First-principles data

We ran r²SCAN on the (100) surface of Ag2BeSnS4 (space group I-4) (ending in S over S, from the bulk band edges) and found that its ionization energy is 6.77 eV.
When the (210) face of B1 SrS (outermost layer half a layer of SrS, subsurface SrS, from the bulk band edges) is calculated with HSE, the ionization energy is 5.23 eV.
We ran r2SCAN+rVV10 on the (010) face of Mg2HgSe3 (magnesium mercury selenide) (space group Cc) (outermost layer MgHgSe2, subsurface Mg2Se2, from the bulk band edges) and found that its ionization energy is 6.36 eV.
We ran HSE on the (310) face of Ba4B2ON4 (space group Cmce) (outermost layer N, subsurface Ba, from the bulk band edges) and found that its ionization energy is 3.03 eV.